* ZrRb2ClI4Br (I4mm): DFT (r2SCAN) (remark: doubtful: the cell and its end members may not have kept one structure) mixing energy relative to Rb2ZrClBr5 and Rb2ZrClI5 in the I4mm structure -3.194 meV per atom